Simulation summary

With transition-state theory on optB88-vdW//r2SCAN+rVV10, we obtain for (cyclopentadienyl)tris(dimethylamido)hafnium adsorbed on a full inhibitor layer of 1,3-dimethylimidazol-2-ylidene (bound by IMe + H* → C5H9N2*; 0.8 per nm²) on non-crystalline HfO2 with 6.7 surface OH groups per square nanometer (in-plane cell area 1.19 nm²) (remark: not checked against measurements; it binds more strongly between the inhibitors; one patch of a glass that a learned potential made; with estimated vibrations) a log10 of the rate constant of molecular desorption in s⁻¹ (150 °C) of 7.5, a log10 of the rate constant of molecular desorption in s⁻¹ (250 °C) of 10.5 and a log10 of the rate constant of molecular desorption in s⁻¹ (350 °C) of 12.5.

With r2SCAN+rVV10, we obtain for the reaction O-H* + Ru(tmm)(CO)3 → O-Ru(CO)3(tmm·H)* (Ru(tmm)(CO)3 = tricarbonyl(trimethylenemethane)ruthenium) at a full inhibitor layer of (dimethylamino)dimethyl(3,3,3-trifluoropropyl)silane (bound by SiMe2(C2H4CF3)(NMe2) + H* → SiC5H10F3* + C2H7N; 2.1 per nm²), less one molecule per cell, on non-crystalline SiO2 with 4.1 surface OH groups per square nanometer (in-plane cell area 1.45 nm²) (remark: not checked against measurements; one patch of a glass that a learned potential made; the slab has a lower form) a transition-state energy (relative to the separated reactants) of 0.67 eV, an activation barrier (from the adsorbed state) of 1.33 eV, a shift of the transition-state energy by the inhibitor (inhibited less uninhibited surface, each at its best site) of 0.50 eV and a reaction energy (from the separated reactants to the adsorbed products) of -0.67 eV.

Calculations on the reaction [C6H6N]* + Si2Cl6 → Cl* + [C6H6N]Si(SiCl3)Cl2 at a full inhibitor layer of aniline (bound by aniline → C6H6N* + ½ H2; 4.5 per nm²) on bare TiN(100) (1.78 nm² cell) with r2SCAN+rVV10 (remark: not checked against measurements; other bonds change too) yield a reaction energy (from the separated reactants to the separated products) of 0.18 eV.